Crystal	Space group	Case	Theory	Calculated energy gap [eV]
Lu4N2O3	C2/m	on the lattice of La4N2O3	HSE	2.5
ordered Ga0.5Al0.5N	R3m	+3.6% (0001) biaxial strain	DD-r2SCANH	3.9